Computed values

At the r2SCAN ΔSCF on r2SCAN+rVV10 geometries level, a surface Mg atom (bonded to 5 O, and to W of the adsorbate; level with the adsorbate-free surface's top heavy atom) beside intact adsorbed W(CO)6 on bare MgO (100) substrate (adsorbed at an areal density of 0.71/nm²) (remark: its lab check passed, but had no case like this; its calibration, in a metal, may not carry over) shows a core-level Mg 2p3/2 binding energy (from the vacuum level of the adsorbate-free surface, calibrated to one measured line) of 53.77 eV.